First-principles data

LAK ΔSCF on r2SCAN geometries gives an O atom (of a hydroxyl; neighbours Ga at 1.82 Å (which has 4 O), Ga at 1.97 Å (6 O); H at 0.979 Å; 0.98 Å from the defect) at interstitial H (charge +1; as a hydroxyl; nearest metals Ga at 2.3 Å, Ga at 2.4 Å, Ga at 2.5 Å, Ga at 2.5 Å and Ga at 3.1 Å) in a-GaZnO (Ga:Zn = 5:1) (remark: a learned potential made the glass; without the cell's charged background, about 0.2 eV higher per unit of positive charge) an O 1s XPS binding energy shift vs. the mean over O atoms in the defect-free film of 1.30 eV. LAK ΔSCF on r2SCAN geometries gives an O atom (of a hydroxyl; neighbours Zn at 2.04 Å (which has 4 O), In at 2.20 Å (6 O), Zn at 2.25 Å (4 O); H at 0.965 Å; 0.97 Å from the defect) at interstitial H (charge +1; as a hydroxyl; nearest metals Zn at 2.6 Å, In at 2.7 Å, Zn at 2.8 Å, In at 2.9 Å and In at 3.2 Å) in a-InZnO (In:Zn = 5:1) (remark: a learned potential made the glass; without the cell's charged background, about 0.2 eV higher per unit of positive charge) an O 1s XPS binding energy shift vs. the mean over O atoms in the defect-free film of 2.39 eV. HSE06 ΔSCF on r2SCAN geometries gives a native O interstitial ($\mathrm{O_{i}}$) in MgO (Fm$\bar{3}$m) (charge 0, atom: O with 6 Mg at 2.05 to 2.17 Å and 1 O at 2.53 Å, 3.7 Å from the defect) (remark: such values missed their lab check) a ΔBE(O 1s) vs. defect-free bulk of -0.24 eV. PBEsol ΔSCF on HSE06 geometries predicts that an O atom (bonded to 1 Si at 1.72 Å and 2 Al at 1.83 to 1.85 Å; 4.2 Å from the defect's centre; 1.3 Å into the amorphous Al2O3 from the interface) at an O vacancy with added F (charge -1; 1.1 Å into the amorphous Al2O3 from the interface) in a stack of bilayer of a-Al$_{2}$O$_{3}$ on top of a-SiO$_{2}$ (remark: atoms' shifts narrowly missed their lab check; one small model of the interface; atoms move off their sites) has an O 1s core-level shift with respect to the mean binding energy in the interior of a-Al$_{2}$O$_{3}$ without the defect of -0.45 eV, an O 1s initial-state shift with respect to the average binding energy in the interior of the amorphous Al$_{2}$O$_{3}$ without the defect of -0.43 eV and an O 1s final-state shift, referenced to the mean peak position in the interior of the pristine amorphous Al$_{2}$O$_{3}$ of -0.02 eV. r2SCAN ΔSCF predicts that substitutional Hg on the Sn site (HgSn) in cassiterite (SnO$_{2}$) (charge -2, atom: O with 2 Sn at 1.97 to 1.98 Å and 1 Hg at 2.29 Å, 2.3 Å from the defect) (remark: such values missed their lab check) has a ΔBE(O 1s) vs. defect-free bulk of -1.66 eV, an initial-state component of the oxygen 1s XPS chemical shift, referenced to the defect-free host of -1.59 eV and a final-state relaxation contribution to the O 1s BE shift from the perfect-lattice value of -0.07 eV. r2SCAN ΔSCF predicts that an O atom (neighbours In at 1.99 Å (which has 4 O), In at 2.05 Å (5 O), In at 2.13 Å (6 O); 2.01 Å from the defect) at an O vacancy (charge +2; the missing O was bonded to 3 In; nearest metals In at 2.2 Å, In at 2.3 Å, In at 2.3 Å, In at 3.6 Å and In at 3.6 Å) in amorphous In-Ga oxide (In:Ga = 3:1) (remark: not checked against measurements; a learned potential made the glass; without the cell's charged background, about 0.2 eV higher per unit of positive charge) has an O 1s XPS binding energy shift vs. the mean over O atoms in the defect-free film of 0.20 eV. HSE06 ΔSCF on r2SCAN geometries predicts that an O atom (of a hydroxyl; neighbours Zn at 2.01 Å (which has 4 O), Zn at 2.10 Å (4 O), Zn at 2.19 Å (4 O); H at 0.988 Å; 0.99 Å from the defect) at interstitial H (charge -1; as a hydroxyl; nearest metals Zn at 2.4 Å, Zn at 2.5 Å, Zn at 2.6 Å, In at 3.1 Å and Ga at 3.3 Å) in amorphous InGaZnO$_{4}$ with a low mass density of 5.24 g cm⁻³ (remark: a learned potential made the glass; metals trap two of the electrons, and in HSE06 such forms are almost never as stable as charge +1; includes a lasting rearrangement of the glass; without the cell's charged background, about 0.2 eV higher per unit of positive charge) has an O 1s XPS binding energy shift vs. the mean over O atoms in the defect-free film of 0.98 eV. r2SCAN ΔSCF gives an O atom (neighbours Ga at 1.86 Å (which has 4 O), Ga at 1.88 Å (4 O), Ga at 1.94 Å (6 O)) in glassy Ga$_{2}$O$_{3}$ (quenched, defect-free, sample ID 2) (remark: not checked against measurements; a learned potential made the glass) an O 1s XPS binding energy shift vs. the mean over O atoms in the defect-free film of 0.55 eV. LAK ΔSCF on r2SCAN geometries gives an added O atom (bonded to 1 Si at 1.71 Å and 1 Ti at 1.78 Å with an angle of 110°; 2.0 Å into the amorphous SiO2 from the electrode's outer plane) at interstitial O (2.0 Å into the amorphous SiO2 from the electrode's outer plane) in a stack of a-SiO$_{2}$ between two TiN(001) contacts (1.7 extra O/nm²) (remark: atoms' shifts narrowly missed their lab check; one small model of the interface; the shift's zero is unsure by a few tenths of an eV) an O 1s CLS vs. the mean BE 3–5.5 Å from the metal in defect-free a-SiO$_{2}$ of -2.93 eV. PBEsol ΔSCF on r2SCAN+rVV10 geometries predicts that an O atom (bonded to H and C, and to Ru of the surface) of intact adsorbed iPrOH on adsorbate-free Ru(0001) (θ = 0.99 nm⁻²) (remark: not checked against measurements) has a core-level O 1s binding-energy shift (relative to O bonded to H and C in gaseous iPrOH, after adding the adsorbate-free surface's work function) of -0.62 eV. HSE06 ΔSCF on r2SCAN geometries gives the O atom (of those within 4 Å) whose 1s level changes most at an O vacancy (charge 0) in amorphous indium gallium zinc oxide with an atomic ratio of In:Ga:Zn = 1:3:2 (remark: not checked against measurements; a learned potential made the glass) an O 1s core-level shift (CLS) from the mean O 1s binding energy of the defect-free film, averaged over the 3 sites with 1 In and 2 Ga nearest neighbours of 0.40 eV and a mean O 1s binding energy of the 3 sites bound to 1 In, 2 Ga and 1 Zn minus that of all O atoms in the defect-free film of 0.51 eV. LAK ΔSCF on r2SCAN geometries gives an O atom (of a hydroxyl; neighbours In at 2.07 Å (which has 5 O), In at 2.16 Å (6 O); H at 0.999 Å; 1.0 Å from the defect) at interstitial H (charge +1; as a hydroxyl; nearest metals In at 2.7 Å, In at 2.8 Å, In at 2.9 Å, In at 3.0 Å and In at 3.1 Å) in amorphous indium gallium zinc oxide with an atomic ratio of In:Ga:Zn = 4:1:1 (remark: a learned potential made the glass; includes a lasting rearrangement of the glass; without the cell's charged background, about 0.2 eV higher per unit of positive charge) an O 1s XPS binding energy shift vs. the mean over O atoms in the defect-free film of 1.55 eV. r2SCAN ΔSCF on HSE06 geometries predicts that an O atom (bonded to 1 Si at 1.53 Å; 0.0 Å from the defect's centre; 3.6 Å into the amorphous SiO2 from the interface) at an O dangling bond (backed by one Si) (charge -1; 3.6 Å into the amorphous SiO2 from the interface) in a stack of SiO$_{2}$ film on the Si(110) substrate in model 2 (remark: atoms' shifts narrowly missed their lab check; one small model of the interface) has an O 1s chemical shift relative to the same atom in the absence of the defect of -5.09 eV. HSE06 ΔSCF on r2SCAN+rVV10 geometries predicts that an O atom (in C4H8O; bonded to C, and to Si of the surface) of reacted butanal (inserted into a surface Si-N bond) on amorphous Si3N4 with 4.3 NH2 and 4.3 NH per nm² (coverage 0.86 per nm²) (remark: not checked against measurements; one small patch, and a learned potential made the glass; the surface is metastable, as it has a lower form; other products may be lower) has a core-level O 1s binding-energy shift (relative to O bonded to C in gaseous butanal) of -2.92 eV. PBEsol ΔSCF on HSE06 geometries predicts that an O atom (bonded to 2 Si at 1.62 to 1.63 Å with an angle of 147°; 3.2 Å from the defect's centre; 3.8 Å into the amorphous SiO2 from the interface at the Si face (0001) of 4H-SiC) at a Si dangling bond (backed by three O) (charge 0; spin moment 1 μB; 4.6 Å into the amorphous SiO2 from the interface at the Si face (0001) of 4H-SiC) in a stack of SiO2 on the polar faces of 4H-SiC (remark: atoms' shifts narrowly missed their lab check; one small model of the interface; the mean of any spin-split line) has an O 1s core-level shift with respect to the mean binding energy in the interior of a-SiO$_{2}$ without the defect of -0.17 eV. r2SCAN ΔSCF predicts that Hg on Si's site in α-quartz SiO2 (P3221) (charge -2, atom: O with 1 Si at 1.56 Å and 1 Hg at 2.25 Å, 2.2 Å from the defect) (remark: such values missed their lab check) has a ΔBE(O 1s) vs. defect-free bulk of -4.75 eV, an initial-state component of the oxygen 1s XPS chemical shift, referenced to the defect-free host of -3.93 eV and a final-state relaxation contribution to the O 1s BE shift from the perfect-lattice value of -0.82 eV.